Within MACE-MPA-0 (machine-learned potential), dicopper tin trisulfide [#36] is found to have a Debye temperature (elastic) of 274.1 K. In the lab, Cu2SnS3 (phase not stated) shows a Debye temperature of 214 K.

Mo3Sb2Ta3 [#155] was studied in r2SCAN, where its ΔH_f equals -0.10 eV/atom.

Within PBEsol, Ag7Si [#225] is found to have a N(E) within ~0.2 eV of E_F of 0.244 states/eV per atom.

Pt5W [#189] was studied in r2SCAN, where its volume per atom equals 15.3 Å³/atom.